compound & symmetry & theory & E_onset (direct absorption, α = 1/μm) [eV] & calculated absorption threshold measured from the band-gap energy [eV] & E_onset (direct absorption, α = 10/μm) [eV] & linear absorption coefficient (direct transitions, 589 nm) [per μm] & ideal solar conversion efficiency of a 0.5 micron thick PV cell without phonon-assisted absorption [%] \\
\hline
tetragonal ZnBeO2 & I-42d & r2SCAN shifted to the HSE06 gap & 4.68 & 0.06 & 5.42 & 0.00 & 0.0 \\
rhombohedral AgVI3 & R-3 & r2SCAN+U+rVV10 shifted to the HSE06 gap & 3.57 & 0.24 & 4.12 & 0.00 & 0.9 \\
triclinic C12H22Co5O14 & P-1 & r2SCAN+rVV10 shifted to the HSE06 gap & 4.69 & 0.03 & 5.00 & 0.00 & 0.0 \\
monoclinic CaP2O6 & C2/c & r2SCAN shifted to the HSE06 gap & 8.20 & 0.61 & 9.25 & 0.00 & 0.0 \\
triclinic AsO2 & P-1 & r2SCAN+rVV10 shifted to the HSE06 gap & 4.94 & 0.25 & 5.06 & 0.00 & 0.0 \\
SrCaGeS4 & P21/m & r2SCAN shifted to the HSE06 gap & 3.66 & 0.27 & 4.54 & 0.00 & 0.6 \\
monoclinic La2(CN2)3 & C2/m & r2SCAN shifted to the HSE06 gap & 3.84 & 0.04 & 4.69 & 0.00 & 0.2 \\
monoclinic K3Mg2US6 & C2/m & r2SCAN shifted to the HSE06 gap & 3.57 & 0.75 & 3.86 & 0.00 & 1.7 \\
rhombohedral K4CdF6 & R-3c & r2SCAN shifted to the HSE06 gap & 7.59 & 0.76 & 8.04 & 0.00 & 0.0 \\
baddeleyite TiO2 & - & r2SCAN shifted to the HSE06 gap & 3.93 & 0.09 & 4.15 & 0.00 & 0.1 \\
trigonal CsRbNiH6 & P3m1 & r2SCAN+rVV10 shifted to the HSE06 gap & 4.28 & 0.06 & 4.54 & 0.00 & 0.0 \\
orthorhombic YTiF6 & Immm & r2SCAN+U shifted to the HSE06 gap & 3.34 & 0.25 & 6.16 & 0.00 & 0.5 \\
orthorhombic SrCuNi2F8 & Cmmm & r2SCAN+U shifted to the HSE06 gap & 5.94 & 1.41 & 6.25 & 0.00 & 0.0 \\
CuSiO3 & Pmma & r2SCAN+rVV10 shifted to the HSE06 gap & 4.51 & 0.19 & 4.71 & 0.00 & 0.0 \\
monoclinic MgSnI4 & C2/m & r2SCAN+rVV10 shifted to the HSE06 gap & 2.91 & 0.27 & 3.28 & 0.00 & 5.0 \\
rhombohedral Ca3BN2I3 & R32 & r2SCAN+rVV10 shifted to the HSE06 gap & 4.85 & 0.18 & 5.11 & 0.00 & 0.0 \\